Task: estimate the r²SCAN result for an extra O atom in amorphous Cu50Zr50 (in one cell, at the highest saddle of the easiest endless path, with nearby atoms Zr 2.04, Zr 2.05, Zr 2.06, Cu 2.07 Å away) (remark: a learned potential made the glass; no mode is imaginary here, as the unstable one also moves the host).
Answer: ω_min of the three O vibrational modes in the frozen-host approximation 177 cm^-1, intermediate of the three vibrational eigenfrequencies of the O atom in a static host 462 cm^-1 and vibrational frequency ν_max of O (highest of 3 modes, fixed host) 504 cm^-1

Q: What does rev-vdW-DF2 give for subsurface O_i in ZrSi2(021) (Si termination) (axes c < a < b, the most weakly bound atom of an adsorbed layer of 9.8 O atoms/nm² (6 per cell), with the others left on the surface, most stable site up to 2.58 Å deep) (remark: metastable, as a structure with a displaced host atom lies lower)?
A: The O vib. freq. (fixed host, min. of 3 modes) is 229 cm^-1, the O vib. freq. (fixed host, 2nd highest of 3 modes) is 430 cm^-1 and the vibrational wavenumber of O in the frozen host (highest of its three modes) is 478 cm^-1.

Task: estimate the rev-vdW-DF2 result for atomic O on the stepped Ir(211) surface (the most weakly bound atom of an adsorbed layer of 15.1 O atoms/nm² (11 per cell), with the others left on the surface, most stable site).
Answer: O vib. freq. (fixed host, min. of 3 modes) 269 cm^-1, O vib. freq. (fixed host, 2nd highest of 3 modes) 463 cm^-1 and vibrational wavenumber of O in the frozen host (highest of its three modes) 540 cm^-1

Q: What does r²SCAN give for an excess oxygen atom in a-Ti42C17N41 (in one cell, at the most stable site, with nearby atoms Ti 1.87, Ti 1.99, Ti 2.01, Ti 2.25 Å away) (remark: a learned potential made the glass)?
A: The ω_min of the three O vibrational modes in the frozen-host approximation is 331 cm^-1, the intermediate of the three vibrational eigenfrequencies of the O atom in a static host is 464 cm^-1 and the vibrational frequency ν_max of O (highest of 3 modes, fixed host) is 665 cm^-1.

Task: estimate the rev-vdW-DF2 result for the transition-state structure for O diffusing into the Ru(10-11) slab (the most weakly bound atom of an adsorbed layer of 10.6 O atoms/nm² (7 per cell), with the others left on the surface, between its most stable site on the surface and that up to 2.15 Å deep).
Answer: wavenumber ν̃ of the lower of two localised O modes across the path in a static lattice 456 cm^-1 and O vib. freq. (fixed host, higher of 2 modes ⊥ to path) 533 cm^-1